DFT results

Sc₃O₄ in Cmmm, #65
functional: r2SCAN
variation of reflectance R with polarisation at 633 nm: 63 points
imaginary part of the interband dielectric function averaged over 800–2500 nm: 1.0
spectrally averaged (700–1350 nm) volume-normalised absorption of a small nanosphere in water: 44.1 μm² per μm³
spectrally averaged (400–700 nm) volume-normalised absorption of a small nanosphere in water: 7.0 μm² per μm³

HfLiS₂ in Fd3̄m, #227
functional: r2SCAN
variation of reflectance R with polarisation at 633 nm: 0 points
imaginary part of the interband dielectric function averaged over 800–2500 nm: 8.0
spectrally averaged (700–1350 nm) volume-normalised absorption of a small nanosphere in water: 28.7 μm² per μm³
spectrally averaged (400–700 nm) volume-normalised absorption of a small nanosphere in water: 7.6 μm² per μm³

Y₂SrB₁₅H₂ in I4/mmm, #139
functional: r2SCAN
variation of reflectance R with polarisation at 633 nm: 2 points
imaginary part of the interband dielectric function averaged over 800–2500 nm: 14.9
spectrally averaged (700–1350 nm) volume-normalised absorption of a small nanosphere in water: 27.7 μm² per μm³
spectrally averaged (400–700 nm) volume-normalised absorption of a small nanosphere in water: 6.5 μm² per μm³

C₁₄H₃F₄ in P6̄, #174
functional: r2SCAN
variation of reflectance R with polarisation at 633 nm: 2 points
imaginary part of the interband dielectric function averaged over 800–2500 nm: 0.2
spectrally averaged (700–1350 nm) volume-normalised absorption of a small nanosphere in water: 28.0 μm² per μm³
spectrally averaged (400–700 nm) volume-normalised absorption of a small nanosphere in water: 3.1 μm² per μm³

Sc₇O₂N₅ in C2/m, #12
functional: r2SCAN
variation of reflectance R with polarisation at 633 nm: 8 points
imaginary part of the interband dielectric function averaged over 800–2500 nm: 2.1
spectrally averaged (700–1350 nm) volume-normalised absorption of a small nanosphere in water: 39.5 μm² per μm³
spectrally averaged (400–700 nm) volume-normalised absorption of a small nanosphere in water: 6.5 μm² per μm³

Na4Li2GeSbS2 in I4/mmm
functional: r2SCAN
variation of reflectance R with polarisation at 633 nm: 59 points

Nd₂SrB₁₅H₂ in I4/mmm, #139
functional: r2SCAN
variation of reflectance R with polarisation at 633 nm: 3 points
imaginary part of the interband dielectric function averaged over 800–2500 nm: 15.7
spectrally averaged (700–1350 nm) volume-normalised absorption of a small nanosphere in water: 28.1 μm² per μm³
spectrally averaged (400–700 nm) volume-normalised absorption of a small nanosphere in water: 6.9 μm² per μm³

Sc₄Mg₃O₈ in R3̄m, #166, wavelength: 633, thickness: 10
functional: r2SCAN
variation of reflectance R with polarisation at 633 nm: 14 points
spectrally averaged (400–700 nm) volume-normalised absorption of a small nanosphere in water: 5.2 μm² per μm³
spectrally averaged (700–1350 nm) volume-normalised absorption of a small nanosphere in water: 32.1 μm² per μm³
imaginary part of the interband dielectric function averaged over 800–2500 nm: 5.5

In₄ON₃ in P4̄3m, #215
functional: r2SCAN+rVV10
variation of reflectance R with polarisation at 633 nm: 0 points
imaginary part of the interband dielectric function averaged over 800–2500 nm: 0.8
spectrally averaged (700–1350 nm) volume-normalised absorption of a small nanosphere in water: 27.2 μm² per μm³
spectrally averaged (400–700 nm) volume-normalised absorption of a small nanosphere in water: 1.1 μm² per μm³

Hg2TeF5 in Cm, wavelength: 633, thickness: 10
functional: r2SCAN
variation of reflectance R with polarisation at 633 nm: 80 points

Nb₃ScO₈ in P4̄m2, #115
functional: r2SCAN
variation of reflectance R with polarisation at 633 nm: 27 points
imaginary part of the interband dielectric function averaged over 800–2500 nm: 3.1
spectrally averaged (700–1350 nm) volume-normalised absorption of a small nanosphere in water: 28.5 μm² per μm³
spectrally averaged (400–700 nm) volume-normalised absorption of a small nanosphere in water: 8.7 μm² per μm³

CaLiO in P4₂/mmc, #131
functional: r2SCAN
variation of reflectance R with polarisation at 633 nm: 29 points
CIELAB a* − b*: -12